Simulation summary

With rev-vdW-DF2, we obtain for the ligand dissociation step AlH2(Me-amd)(ad) → AlH2(ad) + Me-amd(ad) on iridium (111) (Me-amd: N,N'-dimethylacetamidinate) (remark: this method missed its lab check) an E_TS − E(gas-phase reactant) of -3.51 eV.
Calculations on the reaction CH3C(CH2)CH3* → CH3C(CH2)CH2* + H* on Si-terminated Mo3Si(110) with RPBE//rev-vdW-DF2 yield an E_TS − E(gas-phase reactant) of 0.93 eV.